[LAK on r²SCAN geometries] amorphous In-Ga-Zn-O (In:Ga:Zn = 3:2:1), O atom (bonded to 3 In and 1 Zn; 1.65 Å from the defect) at interstitial H (charge +1; as a hydroxyl; nearest metals Ga at 2.4 Å, Zn at 2.4 Å, Zn at 2.6 Å, In at 2.6 Å and In at 2.7 Å) (remark: such values missed their lab check; a learned potential made the glass): quadrupole coupling C_Q of ¹⁷O = 4.34 MHz